Q: What does SCAN+rVV10 give for a neutral Ca interstitial in Ca4Mg3 in R-3 (28-atom cell)?
A: The mean density of states in a window of roughly ±0.4 eV centred on EF is 0.827 states/eV per atom.

Q: What does DFT (r2SCAN) give for a neutral niobium vacancy defect (site 2 of 2) in C2NbTa in No. 10 (24-atom cell)?
A: The mean density of states in a window of roughly ±0.4 eV centred on EF is 0.290 states/eV per atom.

Q: What does DFT (r2SCAN) give for a substitutional silicon impurity at the aluminum site in Al2Pt3Zr in No. 194 (1 in 12)?
A: The mean density of states in a window of roughly ±0.4 eV centred on EF is 0.382 states/eV per atom.

Q: What does DFT (PBEsol) give for a substitutional indium impurity at the gallium site in Fe5Ga in No. 12 (1 in 4)?
A: The mean density of states in a window of roughly ±0.4 eV centred on EF is 0.887 states/eV per atom, the spin polarization near the Fermi level is -16.82 %, the net spin magnetization integrated over the cell is 43.56 Bohr magnetons and the highest spin moment of any atom is 2.376 Bohr magnetons.

Task: estimate the DFT (r2SCAN) result for Cd6LaY in No. 123.
Answer: mean density of states in a window of roughly ±0.4 eV centred on EF 0.346 states/eV per atom, isotropic shear modulus μ (Hill approximation) 23.06 GPa, Hill Young's modulus EH 61.44 GPa, C11 97.98 GPa, C12 33.99 GPa and C13 51.72 GPa

Q: What does hybrid DFT (HSE06) give for a neutral manganese-on-palladium antisite (site 1 of 5) in MnPd14W in No. 123 (32-atom cell)?
A: The mean density of states in a window of roughly ±0.4 eV centred on EF is 0.584 states/eV per atom, the spin polarization near the Fermi level is -12.23 %, the net spin magnetization integrated over the cell is 14.35 Bohr magnetons and the highest spin moment of any atom is 4.519 Bohr magnetons.

Q: What does r2SCAN+rVV10 give for As substituting for P (site 1 of 3) in Y2Co12P7 in P-6 (1 in 14) (remark: doubtful: the cells may differ in a second way, such as a distortion that only some of them made, so their differences needn't come from the stated change)?
A: The mean density of states in a window of roughly ±0.4 eV centred on EF is 0.464 states/eV per atom, the spin polarization near the Fermi level is 12.62 %, the net spin magnetization integrated over the cell is 12.41 Bohr magnetons and the highest spin moment of any atom is 1.245 Bohr magnetons.

Task: estimate the DFT (PBEsol) result for TaCo7 in Fm-3m.
Answer: mean density of states in a window of roughly ±0.4 eV centred on EF 1.194 states/eV per atom, spin polarization near the Fermi level -40.36 % and highest spin moment of any atom 1.794 Bohr magnetons

Q: What does N12 give for Zn substituting for In in V4InC2Sb in P-6m2 (1 in 4)?
A: The mean density of states in a window of roughly ±0.4 eV centred on EF is 0.818 states/eV per atom.

Q: What does DFT (r2SCAN) give for a neutral ruthenium-on-indium antisite (14-fold site) in In3RuY in No. 221 (30-atom cell)?
A: The mean density of states in a window of roughly ±0.4 eV centred on EF is 0.585 states/eV per atom.

Q: What does DFT (r2SCAN) give for a neutral tantalum vacancy defect (next to 2 As and 4 P) in As3Nb4P3Ta2 in No. 8 (36-atom cell)?
A: The mean density of states in a window of roughly ±0.4 eV centred on EF is 0.370 states/eV per atom.

Q: What does OFR2 give for Al3La2Zn2 in No. 11?
A: The mean density of states in a window of roughly ±0.4 eV centred on EF is 0.549 states/eV per atom.

Q: What does OFR2 give for Cr2NbS4Se2 in No. 8?
A: The mean density of states in a window of roughly ±0.4 eV centred on EF is 0.451 states/eV per atom, the spin polarization near the Fermi level is 56.69 % and the highest spin moment of any atom is 2.692 Bohr magnetons.

Q: What does DFT (PBEsol) give for a neutral strontium vacancy defect (11-fold site) in Bi2Sr6Zn in No. 157 (27-atom cell) (remark: doubtful: the average over energy may be far from the value at the Fermi level itself, and can even change the other way)?
A: The mean density of states in a window of roughly ±0.4 eV centred on EF is 0.515 states/eV per atom.

Q: What does SG4 give for a neutral silver vacancy defect in AgPd2Sn in No. 123 (32-atom cell)?
A: The mean density of states in a window of roughly ±0.4 eV centred on EF is 0.450 states/eV per atom.

Task: estimate the HSE12s result for Zr5CoSb3 in P63/mcm.
Answer: mean density of states in a window of roughly ±0.4 eV centred on EF 0.553 states/eV per atom

Task: estimate the DFT (r2SCAN) result for a neutral Ag-on-Pd antisite in LaPd4Ag2 in I4/mmm (28-atom cell).
Answer: mean density of states in a window of roughly ±0.4 eV centred on EF 0.361 states/eV per atom

Q: What does HISS give for BaSrRhGe in R3m?
A: The mean density of states in a window of roughly ±0.4 eV centred on EF is 0.778 states/eV per atom.

Task: estimate the HSE12s result for La substituting for Yb in YbRhIn5 in P4/mmm (1 in 4) (remark: doubtful).
Answer: mean density of states in a window of roughly ±0.4 eV centred on EF 0.284 states/eV per atom

Task: estimate the SOGGA result for a substitutional phosphorus impurity at the nitrogen site (site 2 of 2) in γ-N3Nb4 in No. 139 (1 in 15).
Answer: mean density of states in a window of roughly ±0.4 eV centred on EF 0.440 states/eV per atom

Task: estimate the DFT (r2SCAN) result for a neutral Sn-on-Pt antisite (next to 4 Pd and 8 Pt) in Pt6PdSn in P4/mmm (32-atom cell).
Answer: mean density of states in a window of roughly ±0.4 eV centred on EF 0.837 states/eV per atom

Q: What does HSEsol give for a substitutional iron impurity at the nickel site (10-fold site) in Ga2LaNi4Zr in No. 187 (25% Fe)?
A: The mean density of states in a window of roughly ±0.4 eV centred on EF is 0.418 states/eV per atom, the spin polarization near the Fermi level is 13.13 %, the net spin magnetization integrated over the cell is 3.743 Bohr magnetons and the highest spin moment of any atom is 3.248 Bohr magnetons.

Task: estimate the vdW-DF-C09 result for a substitutional cadmium impurity at the magnesium site (14-fold site) in Mg4Zn3 in No. 191 (1 in 24).
Answer: mean density of states in a window of roughly ±0.4 eV centred on EF 0.308 states/eV per atom

Task: estimate the DFT (r2SCAN) result for a substitutional cadmium impurity at the bismuth site in BiSbU in No. 129 (1 in 8) (remark: doubtful: the cells may be in different spin or electronic states, so their differences needn't come from the stated change).
Answer: mean density of states in a window of roughly ±0.4 eV centred on EF 0.749 states/eV per atom, net spin magnetization integrated over the cell 0.034 Bohr magnetons and highest spin moment of any atom 2.364 Bohr magnetons